r2SCAN-D4//PBE0-D3(BJ) gives the gas-phase reaction Ba(NEtMe)2 → BaH(NEtMe) + MeN=CHMe (remark: not checked against measurements; the saddle lies below the separated products) an enthalpy of activation at 298 K (one step) of 89.5 kJ/mol.